Computed values

Within r2SCAN, RbCm(SO4)2 (P2/c) is found to have a theoretical band gap in the presence of spin-orbit coupling of 3.85 eV.

Ce3AmV4O16 (P-4m2) was studied in r²SCAN+U, where its theoretical band gap in the presence of spin-orbit coupling equals 0.00 eV.

Ba2Pd3ZnSb4 (P-4m2) was studied in HSE06, where its theoretical band gap in the presence of spin-orbit coupling equals 0.00 eV.

Within r2SCAN, Ca3Au2Ga9 (Immm) is found to have a theoretical band gap in the presence of spin-orbit coupling of 0.00 eV.

NiIrPt6 (I4/mmm) was studied in r2SCAN, where its theoretical band gap in the presence of spin-orbit coupling equals 0.00 eV.

Within HSE06, HfPdGe (P-62m) is found to have a theoretical band gap in the presence of spin-orbit coupling of 0.00 eV.

Within r2SCAN, Ca2ScPt4Ge3 (P-4m2) is found to have a theoretical band gap in the presence of spin-orbit coupling of 0.00 eV.

AcPdP (P-6m2) was studied in HSE06, where its theoretical band gap in the presence of spin-orbit coupling equals 0.00 eV.

Within r2SCAN, Ni2RuIr2 (Immm) is found to have a theoretical band gap in the presence of spin-orbit coupling of 0.00 eV.

Within HSE06, Li2LaAcSi2 (P-3m1) is found to have a theoretical band gap in the presence of spin-orbit coupling of 0.00 eV.

Within r2SCAN, Ca2Pt6Sb (C2/m) is found to have a theoretical band gap in the presence of spin-orbit coupling of 0.00 eV.

NaCuScTe3 (P21/m) was studied in r²SCAN+rVV10, where its theoretical band gap in the presence of spin-orbit coupling equals 0.00 eV.

Within r2SCAN, SrRh2GaSn (P4/nmm) is found to have a theoretical band gap in the presence of spin-orbit coupling of 0.00 eV.

Sr2AlSn3 (Cm) was studied in r2SCAN, where its theoretical band gap in the presence of spin-orbit coupling equals 0.00 eV.

YNi4Pt8 (I4/mmm) was studied in r2SCAN, where its theoretical band gap in the presence of spin-orbit coupling equals 0.00 eV.

SnTe2 (tin ditelluride) (R-3m) was studied in HSE06, where its theoretical band gap in the presence of spin-orbit coupling equals 0.00 eV.